Compound & Symmetry & Case & Method & Remark & Result \\
\hline
Mo & Im-3m & F-F pair (F off-centre on a vacant Mo site), 108-site supercell, 2.30 Å apart, on lattice sites 3.15 Å apart, sharing 2 host neighbours, one F beside 4 Mo, one F beside 5 Mo & DFT-r2SCAN & this method missed its lab check on indium's pairs in Cu and Ag; may include binding to the vacancy beside F; the interaction reaches far, so further shells and periodic images may matter & pair binding energy (positive when binding is favorable) 1.517 eV \\
Ru & P63/mmc & Mn-Mn pair (Mn on Ru's site), 96-site supercell, 4.25 Å apart, on lattice sites 4.27 Å apart, sharing 3 host neighbours, parallel moments & RPBE on rescaled r2SCAN geometries & the same calculation in r2SCAN missed its lab check on indium's pairs in Cu and Ag; the functionals find different magnetic states & pair binding energy (positive when binding is favorable) -0.008 eV \\
Cu & Fm$\bar{3}$m & Mn-Si pair (Mn on Cu's site and Si on Cu's site), 108 atoms in the defect-free supercell & DFT-r2SCAN & this method missed its lab check on indium's pairs in Cu and Ag & maximum binding energy among the configurations examined (attraction positive) 0.000 eV \\
NiSi & Pnma & Pt-N pair (Pt on Ni's site and N off-centre on a vacant Ni site), MnP type structure, 96-site supercell, 3.56 Å apart, on lattice sites 3.85 Å apart, sharing 1 host neighbour, N beside 3 Si and 1 Ni & DFT-r2SCAN & not checked against measurements; may include binding to the vacancy beside N & pair binding energy (positive when binding is favorable) 0.063 eV \\